Simulation summary

In1 P1, point defect Sn_In, optimal growth conditions for doping, Sn at 0 eV and In at -0.58 eV on a chemical-potential scale where the pure elements are 0
functional: r2SCAN+rVV10 with HSE06 band edges + a hydrogenic model with r2SCAN's band mass
remark: not checked against measurements
formation energy with Fermi level at valence band top (charge 0): 0.62 eV

Si(100)-(2×1), with one H on each dimer atom, reaction SiH3(NSi2H6) → SiH3* + NSi2H6* (opening one of the surface's Si-Si bonds), 1.18 nm² cell
functional: ωB97M-V//r2SCAN+rVV10
remark: not checked against measurements
reaction energy (from the separated reactants to the adsorbed products): -0.25 eV

breaking of the Ga-P bond in a cluster model of GaP, GaCl2(H2O)-PH2, on reaction with OH⁻ in the aqueous phase, hydrolysis in 1 M etchant with 3 extra explicit solvent waters
functional: LC-ωPBE-D3(BJ)/SMD//B3LYP-D4
remark: this method missed its lab check; includes the metal's uptake of water; the metal may hold too few waters
Gibbs energy of the reactant complex relative to the separated reactants (25 °C): -62.4 kJ/mol
Gibbs energy of the transition state relative to the separated reactants (Ga-O forms, Ga-P breaks and H transfer, 25 °C): 49.6 kJ/mol
Gibbs energy of the product complex relative to the separated reactants (25 °C): -67.7 kJ/mol

α-cristobalite SiO2(101) slab terminated by 4.9 single Si–OH groups per nm² of surface, etch step (*O)SiF3 + CH3F(g) → *OCH3 + SiF4(g) (CH3F breaking the last Si-O back bond; once the site has reacted with 2 HF), supercell cross-section 1.63 nm²
functional: HSE06-D3(BJ)//r2SCAN+rVV10 with a ωB97M-V cluster correction
remark: not checked against measurements
adsorption energy before reaction (negative if bound): -0.35 eV
reaction energy (from the separated reactants to the separated products): -0.13 eV
reaction energy (from the separated reactants to the adsorbed products, before desorption): -0.21 eV
desorption energy of the gaseous product: 0.08 eV

Hf-doped SrTiO3 perovskite (1 Hf replacing Ti per 4 f.u.), stress-free, space group P1, pseudocubic axes a ≤ b ≤ c, single domain at 0 K and fixed strain
functional: r2SCAN+rVV10 with PBEsol's Born charges and ε∞
remark: this method missed its lab check; a very soft mode makes the permittivity uncertain along one axis; functionals disagree over twofold along one direction; the cell is polar, so this may be a frozen ferroelectric's response; its symmetry isn't settled; omits the quantum motion that keeps real SrTiO3 non-polar
lowest principal static permittivity: 46.9
middle principal static permittivity: 245
highest principal static permittivity: 336

IrAl (Pm-3m), free-standing 0.78 nm thick (111) film, 9 atomic layers, both faces Al-terminated, 300 K, current along [10-1]
functional: RPBE on rescaled r2SCAN geometries
remark: not checked against measurements
ballistic conductance per width (Fermi level shifted by -0.2 eV): 6.75 G₀/nm
ballistic conductance per width (Fermi level shifted by -0.1 eV): 6.37 G₀/nm
ballistic conductance per width (Fermi level shifted by +0.1 eV): 5.79 G₀/nm
ballistic conductance per width (Fermi level shifted by +0.2 eV): 5.92 G₀/nm

pair of neutral V and Kr atoms in vacuum, spin-polarized (unrestricted), lowest state found
functional: scalar-relativistic r2SCAN
expectation value of S² (0.6 Å apart): 0.77
expectation value of S² (0.7 Å apart): 3.76
expectation value of S² (0.8 Å apart): 3.76
expectation value of S² (0.9 Å apart): 3.76
expectation value of S² (1 Å apart): 3.77
expectation value of S² (1.1 Å apart): 8.76

vacuum-separated HfO2 (010) slab containing 6 cation planes and constructed from the antipolar orthorhombic structure (space group Pbca), -1.5% biaxially strained bare slab, indexed to a 10.0 × 5.2 × 5.0 Å cell
functional: r2SCAN+rVV10
remark: not checked against measurements
in-plane stress along the cell's 4.97 Å edge (of the equally strained bulk crystal, positive if tensile): -6.72 GPa
in-plane stress perpendicular to the cell's 4.97 Å edge (of the equally strained bulk crystal, positive if tensile): -6.14 GPa
in-plane shear stress magnitude along the cell's 4.97 Å edge (of the equally strained bulk crystal): 0.01 GPa
surface stress along the cell's 4.97 Å edge (positive if tensile): 1.33 N/m
surface stress perpendicular to the cell's 4.97 Å edge (positive if tensile): -0.39 N/m
magnitude of the shear surface stress along the cell's 4.97 Å edge: 0.00 N/m